PBEsol gives CuAuZnSnSe4 [#82] a formation energy of -0.28 eV atom⁻¹.